- Ca2Ir3O8 (space group R-3m), (0001) surface, ending in Ca over 3 O: r²SCAN work function 2.66 eV
- Pd$_2$OCl$_2$ (space group I4$_1$/amd, no. 141), (001) slab, terminated by a half-occupied layer of Pd over Cl: r²SCAN E$_{surf}$ 0.89 J/m²